Task: estimate the vdW-DF3-opt2 result for monoclinic Pt₂TaZr₃Ge₄ (space group Cm).
Answer: cell volume per atom 17.5 Å³ per atom

Q: What does r2SCAN give for orthorhombic AlLaCa₂N (space group Cmmm)?
A: The cell volume per atom is 24.5 Å³ per atom.